Calculated properties

We ran r2SCAN+rVV10 on KBiMgBr6 (P312) and found that its calculated dE_g^dir/d ln V is 0.99 eV and its inverse volume compressibility is 15.8 GPa.
When Li2ZnGeS4 (Pc, No. 7) is calculated with r²SCAN, the calculated dE_g^dir/d ln V is -0.19 eV and the inverse volume compressibility is 45.2 GPa.